Simulation summary

Calculations on Mn3Si (Pm-3m) (on the lattice of Mn3Ge) with HSE06 (remark: doubtful) yield a frequency of the lowest Γ-point optical mode (negative values denote imaginary frequencies) of 153.3 cm-1.
With MACE-MPA-0 (machine-learned potential), we obtain for ordered Hf0.2Zr0.8 (#71) (remark: doubtful: the cells may differ in a second way, such as a distortion that only some of them made, so their differences needn't come from the stated change) a frequency of the lowest Γ-point optical mode (negative values denote imaginary frequencies) of 65.39 cm-1.
With EAM (force field), we obtain for TaW2Mo (#6) a frequency of the lowest Γ-point optical mode (negative values denote imaginary frequencies) of 106.2 cm-1.
With r2SCAN, we obtain for WC-type RuB (+1.2% biaxial strain parallel to (11-20)) a frequency of the lowest Γ-point optical mode (negative values denote imaginary frequencies) of 508.5 cm-1.
With HSE06+D3(BJ), we obtain for SnPtS3Se (Cm) (+2% uniaxial strain along [001]) a frequency of the lowest Γ-point optical mode (negative values denote imaginary frequencies) of 94.29 cm-1.
Calculations on MgHfAu2 (#225) with AM05 yield a frequency of the lowest Γ-point optical mode (negative values denote imaginary frequencies) of 71.67 cm-1.
Calculations on Cu2HgTiS4 (#121) with PBEsol yield a frequency of the lowest Γ-point optical mode (negative values denote imaginary frequencies) of 42.50 cm-1.
Calculations on RhSn (#194) with LDA yield a frequency of the lowest Γ-point optical mode (negative values denote imaginary frequencies) of 148.2 cm-1.
With MACE-MPA-0 (machine-learned potential), we obtain for Ga2PSb (R3m) (+1.2% biaxial strain in the (0001) plane) a frequency of the lowest Γ-point optical mode (negative values denote imaginary frequencies) of 38.66 cm-1.
With PBEsol, we obtain for BaCuO2 (#63) a frequency of the lowest Γ-point optical mode (negative values denote imaginary frequencies) of 69.05 cm-1.
With MACE-MPA-0 (machine-learned potential), we obtain for Mn4ZnSSeTe3 (#8) (remark: not the ground state) a frequency of the lowest Γ-point optical mode (negative values denote imaginary frequencies) of 45.92 cm-1.
Calculations on AgHS (Aem2) (+1.5% biaxial strain in the (100) plane, other dimensions held) with rVV10 yield a frequency of the lowest Γ-point optical mode (negative values denote imaginary frequencies) of 48.22 cm-1.
Calculations on MoRh3Ga2 (#123) with PBEsol yield a frequency of the lowest Γ-point optical mode (negative values denote imaginary frequencies) of 88.99 cm-1.
Calculations on HfZrSnTe6 (#149) with optB88-vdW yield a frequency of the lowest Γ-point optical mode (negative values denote imaginary frequencies) of 37.98 cm-1.
Calculations on CsIrTe2 (P63/mmc) with PBEsol yield a frequency of the lowest Γ-point optical mode (negative values denote imaginary frequencies) of 26.39 cm-1.
Calculations on Ga3TeSe2 (#8) (-0.5% biaxial strain parallel to (001)) with r2SCAN+D3(BJ) yield a frequency of the lowest Γ-point optical mode (negative values denote imaginary frequencies) of 50.08 cm-1.
Calculations on KAgZn3O4 (Cm) with PBEsol yield a frequency of the lowest Γ-point optical mode (negative values denote imaginary frequencies) of -73.36 cm-1.
Calculations on CsScTe2 (#160) with r2SCAN yield a frequency of the lowest Γ-point optical mode (negative values denote imaginary frequencies) of 54.17 cm-1, an orientation-averaged phonon thermal conductivity at 300 K of 2.117 W m⁻¹ K⁻¹, a phonon thermal conductivity κph in the plane normal to c at 300 K of 2.401 W m⁻¹ K⁻¹, a lattice thermal conductivity κL along c at 300 K of 1.549 W m⁻¹ K⁻¹ and an average lattice thermal conductivity of the isotopically pure crystal at 300 K of 2.135 W m⁻¹ K⁻¹.
With PBEsol, we obtain for IrCoCuAl (#216) a frequency of the lowest Γ-point optical mode (negative values denote imaginary frequencies) of 166.5 cm-1.
With Stillinger-Weber (force field), we obtain for zinc-blende HgSe (#216) (-1% biaxial strain parallel to (110)) a frequency of the lowest Γ-point optical mode (negative values denote imaginary frequencies) of 217.6 cm-1.
With BEEF-vdW, we obtain for O (#12) a frequency of the lowest Γ-point optical mode (negative values denote imaginary frequencies) of 31.02 cm-1.
With r2SCAN, we obtain for chalcopyrite BeGeN2 a frequency of the lowest Γ-point optical mode (negative values denote imaginary frequencies) of 267.4 cm-1, an orientation-averaged phonon thermal conductivity at 300 K of 75.43 W m⁻¹ K⁻¹, a phonon thermal conductivity κph in the plane normal to c at 300 K of 70.98 W m⁻¹ K⁻¹, a lattice thermal conductivity κL along c at 300 K of 84.33 W m⁻¹ K⁻¹ and an average lattice thermal conductivity of the isotopically pure crystal at 300 K of 91.17 W m⁻¹ K⁻¹.
With HSE06, we obtain for MgHfN2 (#141) a frequency of the lowest Γ-point optical mode (negative values denote imaginary frequencies) of 135.9 cm-1.
Calculations on PbZnS2 (#31) with r2SCAN yield a frequency of the lowest Γ-point optical mode (negative values denote imaginary frequencies) of 30.36 cm-1.
Calculations on AuAlSSe (#6) with rVV10 yield a frequency of the lowest Γ-point optical mode (negative values denote imaginary frequencies) of 47.75 cm-1.
With PBEsol, we obtain for Cs2Na2HgP2 (#166) a frequency of the lowest Γ-point optical mode (negative values denote imaginary frequencies) of 38.43 cm-1.
Calculations on BaCaMg (I4mm) (-1% biaxial strain in the (110) plane) with HSE06 yield a frequency of the lowest Γ-point optical mode (negative values denote imaginary frequencies) of 87.27 cm-1.
Calculations on MgSiO3 post-perovskite with rev-vdW-DF2 yield a frequency of the lowest Γ-point optical mode (negative values denote imaginary frequencies) of 207.7 cm-1, an orientation-averaged phonon thermal conductivity at 300 K of 15.66 W m⁻¹ K⁻¹ and an average lattice thermal conductivity of the isotopically pure crystal at 300 K of 15.92 W m⁻¹ K⁻¹. As measured, MgSiO3 (enstatite, Pbca) has a thermal conductivity of 4.5 W/(m K) (298 K, average of literature measurements, mostly 20-35 C).
Calculations on L12 Pt3In (Pm-3m) (+2.25% uniaxial strain along [111]) with HSE06 yield a frequency of the lowest Γ-point optical mode (negative values denote imaginary frequencies) of 97.89 cm-1.
With r2SCAN, we obtain for BaAg2O2 (#141) a frequency of the lowest Γ-point optical mode (negative values denote imaginary frequencies) of 33.71 cm-1.
With PET-OMat-S (machine-learned potential), we obtain for SrRhZnAl2 (#107) a frequency of the lowest Γ-point optical mode (negative values denote imaginary frequencies) of 99.69 cm-1.
With PBEsol, we obtain for Ga2NP (#160) (-1.5% biaxial strain parallel to (0001)) a frequency of the lowest Γ-point optical mode (negative values denote imaginary frequencies) of 63.97 cm-1.